Simulation summary

Task: estimate the HSE06 result for Mg₃TiRh₄ (space group P4/mmm) (remark: doubtful: it includes the strain energy of another functional's geometry).
Answer: enthalpy of formation -0.8 eV/atom

In experiments on BaSe2 (ThC2 type, C2/c), the density is 4.94 g/cm³ (X-ray diffraction).
Task: estimate the r2SCAN result for barium diselenide (BaSe₂) (space group I4/mcm).
Answer: ρ_calc 5.148 g cm⁻³, mean NN distance 2.731 Å, lattice constant a 6.675 Å, unit cell dimension c 8.550 Å and mean distance between the barium site and the 8 closest atoms 3.389 Å